First-principles data

1. gas-phase reaction cyclo[CH(SiCl3)CHCHCHCH] → cyclo[C(SiCl2)CHCHCHCH] + HCl: r2SCAN-D4//PBE0-D3(BJ) (remark: not checked against measurements) reaction enthalpy at 298 K 285.6 kJ/mol
2. the gas-phase protolysis Ir(EtCp)(chd) + N2H4 → Ir(NH2NH)(chd) + EtCpH, EtCpH: 1-ethylcyclopentadiene, chd: 1,3-cyclohexadiene: r2SCAN-D4//ωB97X-D3(BJ) (remark: the same calculation in ωB97M-V missed its lab check on transition metals' reaction enthalpies) reaction enthalpy at 298 K 138.0 kJ/mol
3. gas-phase reaction Ge2H6 + NH3 → GeH2(GeH3)(NH2) + H2: ωB97M(2)//PBE0-D3(BJ) (remark: not checked against measurements) reaction enthalpy at 298 K 20.0 kJ/mol
4. the gas-phase reaction HfI4 + Si(OOH)(OSiH3)3 → Hf(OOSi(OSiH3)3)I3 + HI, second reactant: a molecular model of a hydroperoxide; surface modeled: silica: ωB97M-V//ωB97X-D3(BJ) (remark: not checked against measurements; the new group bends back onto the metal, which a surface may not allow) reaction enthalpy at 298 K -56.1 kJ/mol, Gibbs energy of reaction at 100 °C and 1 bar -31.7 kJ/mol, Gibbs energy of reaction at 200 °C and 1 bar -26.1 kJ/mol, Gibbs energy of reaction at 300 °C and 1 bar -20.7 kJ/mol, Gibbs energy of reaction at 400 °C and 1 bar -15.6 kJ/mol